First-principles data

Sc3Ni2Cu [P-3m1] | DFT-PBEsol | mean atomic volume 15.6 Å³ per atom